DFT results

- WNi2Al (Fm-3m), at 4 GPa: EAM (force field) lowest optical phonon at the zone centre (negative if imaginary) 193.8 cm⁻¹